First-principles data

C4 Nb4 V1 [I4/m, no. 87] was studied in MACE-MPA-0 (machine-learned potential), where its bulk elastic modulus equals 227 GPa.

C4H8N2S2 [C2/c, no. 15] was studied in G0W0+BSE, where its ground-state direct-exciton binding energy equals 1.954 eV, its lowest bright exciton energy equals 5.163 eV and its refractive index at 589 nm including excitonic effects equals 1.825.

CoPt2Pd [P4/mmm] was studied in EAM (force field), where its C44 equals 86.88 GPa, its Voigt-Reuss-Hill Poisson ratio ν_VRH equals 0.382, its aggregate compressional wave velocity VP equals 4.498 km/s, its vt (polycrystal) equals 1.965 km/s and its Debye temperature (elastic) equals 275.4 K.

Al3 Co1 Pt1 Ru1 [P4mm, no. 99] (+3% biaxial strain in the (001) plane) was studied in PBEsol, where its magnetic moment per atom equals 0.05 μB per atom.